{"compound": "TlBaLaSc2Se2S4", "space_group": "Cc", "method": "r2SCAN", "energy of formation [eV per atom]": -2.0}
{"compound": "Sc4TiB4N3", "space_group": "P-3m1", "method": "r2SCAN", "energy of formation [eV per atom]": -1.6}
{"compound": "CoSbTe", "space_group": "P213", "method": "r2SCAN", "energy of formation [eV per atom]": -0.1}
{"compound": "Zr2S3", "space_group": "R-3", "method": "r²SCAN+rVV10", "energy of formation [eV per atom]": -1.8}
{"compound": "intermetallic TiNb", "space_group": "Cmmm", "method": "r2SCAN", "energy of formation [eV per atom]": 0.0}
{"compound": "lanthanum tin oxide (La5Sn2O12)", "space_group": "C2/m", "method": "r2SCAN", "energy of formation [eV per atom]": -3.0}
{"compound": "lead thorium oxide (PbTh7O16)", "space_group": "Fm-3m", "method": "HSE06", "energy of formation [eV per atom]": -3.6}
{"compound": "In14O15", "space_group": "Cm", "method": "r²SCANh", "energy of formation [eV per atom]": -1.6}
{"compound": "Zr5CuAlTe2", "space_group": "Cmc21", "method": "r²SCAN+rVV10", "energy of formation [eV per atom]": -0.6}
{"compound": "Sc3B3N", "space_group": "R-3m", "method": "PBEsol", "energy of formation [eV per atom]": -1.2}
{"compound": "Pb4Bi3", "space_group": "P63/m", "method": "r²SCAN+rVV10", "energy of formation [eV per atom]": 0.1}
{"compound": "Sb3AsO6", "space_group": "P21", "method": "r²SCAN+rVV10", "energy of formation [eV per atom]": -1.4}